Al8 Cu1 Mo2 Ni1 (P4/mmm), neutral vacancy on the molybdenum sublattice (V(Mo)) (next to 8 Al and 2 Ni), 24-atom host supercell by GGA-PBEsol -> mean outward displacement of first-shell atoms from the defect site -0.051 angstrom, maximum host-atom displacement Δr_max 0.056 angstrom
Mo2 Ta1 W1 (P2/m) by PET-OMat-S (machine-learned potential) -> shear modulus (VRH average) 98.12 GPa, Hill Young's modulus EH 260.1 GPa, isotropic Poisson ratio (VRH) 0.326